DFT results

Q: What does DFT-PBEsol give for a 2D sheet of Hf3ZrS12?
A: The electron affinity is 4.95 eV.

Task: estimate the DFT (LDA) result for the (010) surface of LiMg2Sn (space group Cm, No. 8) (9.7 Å thin film).
Answer: avg. NN distance rNN 2.898 Å, slab thickness between the outermost nuclei 8.447 Å and smallest interatomic separation 2.851 Å

Q: What does DFT-HSE06 give for the (010) surface of Ag4GeCS6 (space group Cm, No. 8) (17.7 Å thin film)?
A: The ionisation energy is 6.14 eV.

Q: What does PBE0@PBE give for the (110) surface of Na2LiGaAs2 (space group Cmce, No. 64) (4.6 Å thin film)?
A: The computed Eg^dir is 2.397 eV.

Task: estimate the DFT-PBEsol result for Al3InP2Sb2 (space group Cm).
Answer: hole effective mass (harmonic mean over directions) 0.180 m_e

Task: estimate the DFT (LDA) result for gallium(II) selenide (GaSe) (space group P63/mmc, No. 194).
Answer: average DOS within approximately ±0.2 eV of the Fermi level 0.316 states/eV per atom

Task: estimate the DFT (LDA) result for F replacing C (FC) (site 2 of 2) in TiMoCN (space group P3m1, No. 156) (1-in-8 replacement).
Answer: average DOS within approximately ±0.4 eV of the Fermi level 0.492 states/eV per atom

Q: What does PBE+D3 give for the (111) surface of vacancy-ordered double perovskite cesium hexachlorostannate(IV) (17.9 Å thin film)?
A: The surface formation energy is 0.17 J m⁻².

Task: estimate the DFT-PBE result for neutral antisite Co on the Si sublattice (CoSi) (site 1 of 4) in CoNi3Si4 (space group Pm, No. 6) (pure-element reservoirs, 32-atom supercell) (remark: doubtful: it includes the strain energy of another functional's geometry).
Answer: defect formation energy 2.35 eV

Q: What does r²SCAN+D3(BJ) give for Hg substituting for In (site 4 of 4) in In4GaAs5 (space group Cm) (1 in 12)?
A: The computed energy separation between the highest filled and lowest empty states is 0.000 eV.

In experiments on bulk ZnGeP2 (I-42d), the band gap is 2.2 eV.
Q: What does DFT-PBEsol give for the (110) surface of chalcopyrite-type ZGP (5.8 Å thin film)?
A: The computed band gap is 0.15 eV.

Q: What does MACE-MPA-0 (machine-learned potential) give for Al replacing Sn (AlSn) in 2H-tin(IV) sulfide (-1.2% (0001) epitaxial strain, dopant fraction 1/9) (remark: doubtful: it includes the strain energy of another functional's geometry)?
A: The substitution energy E_sub is -0.90 eV.

Q: What does DFT (LDA) give for In5GaAsN5 (space group Cm, No. 8)?
A: The formation energy per atom is -0.29 eV per atom.

Q: What does DFT-PBE give for a neutral N vacancy (next to 6 Nb) in TaNb3N4 (space group P-6m2) (32-atom cell)?
A: The average DOS within approximately ±0.4 eV of the Fermi level is 0.336 states/eV per atom.

Q: What does Stillinger-Weber (force field) give for CdZn4Se3Te2 (space group R3m, No. 160)?
A: The incompressibility is 67 GPa.

Task: estimate the DFT (LDA) result for the (11-20) surface of CdHgSeTe (space group P3m1, No. 156) (8.9 Å thin film).
Answer: electron affinity 4.69 eV